We ran rSCAN on Au6InSn (Cmmm) (+2.25% shear strain between [100] and [010]) and found that its electronic DOS in a window of about ±0.2 eV centered on the Fermi energy is 0.345 states/eV per atom.

We ran DFT-HSE06 on Zr₄Pd₅In (P4/mmm) (-1% uniaxial strain along [110]) and found that its electronic DOS in a window of about ±0.2 eV centered on the Fermi energy is 0.674 states/eV per atom, its strain energy is 0.677 meV atom⁻¹ and its uniaxial stress σ (positive in tension) is -1.069 GPa.

We ran DFT (LDA) on Ta₂WGe₂ (P4/mbm) (+3% biaxial strain in the (001) plane) and found that its electronic DOS in a window of about ±0.2 eV centered on the Fermi energy is 0.592 states/eV per atom, its strain energy is 26.52 meV atom⁻¹ and its mean in-plane stress σ_∥ (positive = tensile) is 8.341 GPa.

We ran WC on ZrAgIn (P-62m) and found that its electronic DOS in a window of about ±0.2 eV centered on the Fermi energy is 0.627 states/eV per atom.

When Sr4CoAg3 (R-3m) is calculated with DFT (LDA) (remark: not the ground state), the electronic DOS in a window of about ±0.2 eV centered on the Fermi energy is 0.668 states/eV per atom and the maximum local spin moment is 0.155 μB.

When LaPdCuCd (R3m) is calculated with DFT-r2SCAN, the electronic DOS in a window of about ±0.2 eV centered on the Fermi energy is 0.528 states/eV per atom and the average Fermi velocity is 5.314 10⁵ m/s.

When RuNb₃ (P2₁/m) (on the lattice of RuMo3) is calculated with DFT-PBEsol, the electronic DOS in a window of about ±0.2 eV centered on the Fermi energy is 1.085 states/eV per atom.

We ran DFT-r2SCAN on V₂Cr₂Al₅ (Immm) (remark: doubtful) and found that its electronic DOS in a window of about ±0.2 eV centered on the Fermi energy is 0.474 states/eV per atom, its spin polarization ratio near the Fermi energy is -15.76 % and its maximum local spin moment is 3.213 μB.